Computed values

formula	space group	case	functional	remark	result
Al1 In1 Te3	R-3	-	DFT (PBEsol)	doubtful	near-Fermi-level density of states (DOS, window half-width ≈ 0.2 eV) 0.023 states/eV per atom
Ba2Pd4PNSb2	P4mm	-	DFT (PBEsol)	-	lattice constant a 4.242 Å; lattice parameter c 6.007 Å; calculated density 7.597 g/cm^3; average distance from each atom to its closest neighbor 2.524 Å; P–neighbour distance averaged over the 5 closest atoms 2.471 Å; N–neighbour distance averaged over the 5 closest atoms 2.259 Å
GaSb	I-4m2	(100) surface, 8.3 Å film	DFT (PBE)	-	average distance from each atom to its closest neighbor 2.847 Å; distance between the top and bottom atomic planes of the slab 5.815 Å; shortest interatomic distance 2.805 Å
C3 N1 Zr4	Pm-3m	-	DFT (PBE)	-	formation enthalpy -1.2 eV atom⁻¹
ZrSnSe4	P2/m	P substituting for Se (next to 2 Sn and 1 Zr), 1 in 16	r2SCAN meta-GGA	-	near-Fermi-level density of states (DOS, window half-width ≈ 0.4 eV) 0.226 states/eV per atom
Cl3 P1 Y2	P4/mmm	neutral point defect V(Cl) (4-fold site), 24-atom cell	DFT (PBEsol)	doubtful	near-Fermi-level density of states (DOS, window half-width ≈ 0.4 eV) 0.381 states/eV per atom
zinc blende ZnO	-	neutral point defect V(Zn), 32-atom cell, Zn-rich	SevenNet-l3i5 (machine-learned potential)	-	energy of formation 5.2 eV
ZrHfSi2	P21/m	(010) surface, 7.5 Å film	DFT (PBEsol)	-	average distance from each atom to its closest neighbor 2.532 Å; distance between the top and bottom atomic planes of the slab 5.774 Å; shortest interatomic distance 2.397 Å
Ge7 Si1	R3m	neutral point defect V(Ge) (site 2 of 3), under +1.6% of biaxial strain in the (111) plane, 32-atom cell, Si-rich	SevenNet-l3i5 (machine-learned potential)	-	energy of formation 1.9 eV
F8 Li1 Na1 Sc2	P2/m	-	DFT (PBE)	-	⟨ε∞⟩ 2.426; n_avg (long-wavelength limit, mean over directions) 1.558
tetragonal YOCl	P4/nmm	(100) surface, 9.8 Å film	DFT (PBEsol)	-	E_vac − E_VBM 5.7 eV
S3 Se1 Sn1 Ti1	P3m1	neutral point defect V(S) (site 1 of 3), 24-atom cell	HSE06 hybrid DFT	-	calculated gap between the highest occupied and lowest unoccupied levels 0.000 eV; total magnetic moment per cell 2 μB; highest spin moment of any atom 0.635 μB